{"compound": "clean AlN(10-10)", "system": "N atom (in C6H16NSi; bonded to 2 C and Si, and to Al of the surface) of reacted SiH3(NiPr2) (split into C6H16NSi (on Al and N) and H (on Al)), adsorbate coverage of 1.08 per nm²", "method": "r2SCAN+rVV10", "remark": "other products may be lower", "r(N-C) [angstrom]": 1.54, "r(N-Si) [angstrom]": 1.87, "N–Al bond length to the surface [angstrom]": 2.09, "height z (z = 0 at the top heavy atom of the adsorbate-free surface) [angstrom]": 1.9}
{"compound": "clean In0.5Ga0.5As(110)", "system": "N atom (bonded to 2 C and Si, and to In of the surface) of intact adsorbed SiMe2(NMe2)2, adsorbate coverage of 0.69 per nm²", "method": "r2SCAN+rVV10", "remark": "the alloy is an ordered stand-in", "r(N-C) [angstrom]": 1.48, "r(N-Si) [angstrom]": 1.82, "N–In bond length to the surface [angstrom]": 2.39, "height z (z = 0 at the top heavy atom of the adsorbate-free surface) [angstrom]": 1.7}
{"compound": "clean InP(110)", "system": "N atom (bonded to 2 C, and to In of the surface) of intact adsorbed pyridine, adsorbate coverage of 0.68 per nm²", "method": "r2SCAN+rVV10", "r(N-C) [angstrom]": 1.34, "N–In bond length to the surface [angstrom]": 2.31, "height z (z = 0 at the top heavy atom of the adsorbate-free surface) [angstrom]": 1.5}
{"compound": "hydroxylated β-Ga2O3(010), with 5.8 terminal OH and 5.8 bridging OH per nm²", "system": "N atom (in C4H13N2OSn; bonded to 2 C and Sn) of the adsorbed product of the step O-Sn(NMe2)3* + H2O → O-Sn(NMe2)2(OH)* + HNMe2 (earlier: Sn(NMe2)4 binds at O-H and loses NMe2 as HNMe2), coverage 0.73 per nm²", "method": "r2SCAN+rVV10", "remark": "the product may have lower forms", "r(N-C) [angstrom]": 1.45, "r(N-Sn) [angstrom]": 2.06, "height z (z = 0 at the top heavy atom of the adsorbate-free surface) [angstrom]": 2.1}
{"compound": "bare TiN(100)", "system": "N atom (in C2H6N; bonded to 2 C, and to Ti of the surface) of the adsorbed product of the step Sn(NMe2)4 → Sn(NMe2)3* + NMe2*, coverage 0.86 per nm²", "method": "r2SCAN+rVV10", "remark": "the product may have lower forms", "r(N-C) [angstrom]": 1.44, "N–Ti bond length to the surface [angstrom]": 2.01, "height z (z = 0 at the top heavy atom of the adsorbate-free surface) [angstrom]": 2.1}
{"compound": "hydroxyl-covered α-Al2O3(0001) bearing 5.1 bridging and 5.1 terminal OH per nm²", "system": "N atom (in C4H13N2Si; bonded to 2 C and Si) of the adsorbed product of the step O-H* + SiH(NMe2)3 → O-SiH(NMe2)2* + HNMe2, adsorbate coverage of 0.73 per nm²", "method": "r2SCAN+rVV10", "remark": "the product may have lower forms", "r(N-C) [angstrom]": 1.45, "r(N-Si) [angstrom]": 1.70, "height z (z = 0 at the top heavy atom of the adsorbate-free surface) [angstrom]": 2.6}